DFT results

Within r²SCAN, In2Se2S in I41md is found to have a shear modulus G of 9 GPa and a tensile modulus of 24 GPa.

TbNi6Si4 (terbium nickel silicide) in P-6m2 was studied in r²SCAN, where its shear modulus G equals 81 GPa and its tensile modulus equals 212 GPa.

Within r²SCAN, Tm2MoO6 (thulium molybdenum oxide) in C2/c is found to have a shear modulus G of 61 GPa and a tensile modulus of 159 GPa.

Ba7SrCr8F40 (barium strontium chromium fluoride) in P1 was studied in r2SCAN+U, where its shear modulus G equals 25 GPa and its tensile modulus equals 65 GPa.

PbCdTe2 (lead cadmium telluride) in R-3m was studied in r2SCAN+rVV10, where its shear modulus G equals 21 GPa and its tensile modulus equals 56 GPa.

Within r2SCAN+rVV10, Na2Zn2Si2O7 in Ama2 is found to have a shear modulus G of 42 GPa and a tensile modulus of 105 GPa.

Within r²SCAN, CaLaCuSi3 in Fmmm is found to have a shear modulus G of 60 GPa and a tensile modulus of 146 GPa.

Zr2In3 in P4/m was studied in r²SCAN, where its shear modulus G equals 54 GPa and its tensile modulus equals 137 GPa.